Simulation summary

[WC] KRbAl₂S₄ [Pm] (remark: doubtful: the cell and its end members may not have kept one structure): formation energy referenced to the Ama2 phases of RbAlS₂ and KAlS₂ = 0.514 meV/atom